{"compound": "ZrSc2Pt3Zn3", "space_group": "Amm2", "method": "r2SCAN", "N(E) within ~0.4 eV of EF [states/eV per atom]": 0.662, "Voigt–Reuss–Hill shear modulus [GPa]": 30.76, "Young's modulus E in the Hill approximation [GPa]": 85.83, "excess enthalpy over a mechanical mixture of P-62m ScPtZn and P-62m ZrPtZn [meV per atom]": 4.522, "Poisson's ratio (Hill)": 0.395, "polycrystalline longitudinal sound velocity [km/s]": 4.154}